beta′-As2Te3 (P21/m) | hybrid DFT (HSE06) | undoped Seebeck coefficient (best conducting, 300 K): -409 μV/K | undoped Seebeck coefficient (best conducting, 600 K): -176 μV/K | undoped Seebeck coefficient (best conducting, 900 K): -78 μV/K | undoped Seebeck coefficient (second, 300 K): -775 μV/K | undoped Seebeck coefficient (second, 600 K): -394 μV/K | undoped Seebeck coefficient (second, 900 K): -226 μV/K
Mg$_2$CdZnO$_4$ (No. 121), conduction-band electrons | HSE06 + SOC | highest power factor over relaxation time (300 K): 2.3 ×10¹⁰ W/(m K² s) | highest power factor over relaxation time (600 K): 6.3 ×10¹⁰ W/(m K² s) | highest power factor over relaxation time (900 K): 11 ×10¹⁰ W/(m K² s)
TlHP2O7 (P21/c) | DFT (r2SCAN) | rms displacement along one axis at 298 K (Tl): 0.092 Å | rms displacement along one axis at 298 K (H): 0.214 Å | rms displacement along one axis at 298 K (P): 0.098 Å | rms displacement along one axis at 298 K (O): 0.139 Å
Sc$_4$BiS$_2$ (No. 63) | DFT (r2SCAN) | mean on site force constant (Sc): 112 N/m | mean on site force constant (Bi): 113 N/m | mean on site force constant (S): 168 N/m
BaBiO(BO3) (Pnma) | DFT (r2SCAN) | electronic permittivity: 3.83 | ionic permittivity: 11.9 | refractive index: 1.96 | birefringence: 0.207 | reflectance below the gap: 0.105 | electronic polarisability: 12.5 Å³ per formula unit
dinickel germanide (Ni$_2$Ge) (No. 62) | DFT (r2SCAN) | highest phonon energy: 37 meV
Ca3Cu2O4Cl2 (I4/mmm) | r2SCAN and HSE06 | electronic permittivity: 4.12 | ionic permittivity: 7.82 | refractive index: 2.03 | birefringence: 0.212 | reflectance below the gap: 0.116 | electronic polarisability: 19.3 Å³ per formula unit
LaSn$_2$ (No. 65) | DFT (r2SCAN) | rms displacement at 298 K (La, a): 0.088 Å | rms displacement at 298 K (La, b): 0.094 Å | rms displacement at 298 K (La, c): 0.086 Å | rms displacement at 298 K (Sn, a): 0.106 Å | rms displacement at 298 K (Sn, b): 0.130 Å | rms displacement at 298 K (Sn, c): 0.110 Å